a-InGaZnO4 at a low density of 4.75 g/cm³, Ga atom (bonded to 5 O; to 4 O without the defect; 3.69 Å from the defect) at an O vacancy holding one H (charge -1; as H on metal; the missing O was bonded to 2 In and 1 Ga; nearest metals Ga at 1.9 Å, In at 2.0 Å, In at 2.2 Å, Zn at 3.3 Å and Zn at 3.4 Å) | LAK on r²SCAN geometries (remark: such values missed their lab check; a learned potential made the glass; the structure isn't a minimum in HSE06; metals trap two of the electrons, and in HSE06 such forms are almost never as stable as charge +1) | ⁷¹Ga QCC (C_Q) 9.1 MHz